SrCd6Zn4 in P-6m2
functional: HSE06
cell volume per atom: 21.6 Å3/atom

PtHf8 in I4/mmm
functional: PET-MAD-S 1.6 (machine-learned potential)
cell volume per atom: 21.0 Å3/atom

In3Sc3Sb2Te4 in P-1
functional: PET-OMat-S (machine-learned potential)
cell volume per atom: 29.7 Å3/atom

Kr in Im-3m
functional: PBEsol+D3(BJ)
cell volume per atom: 46.8 Å3/atom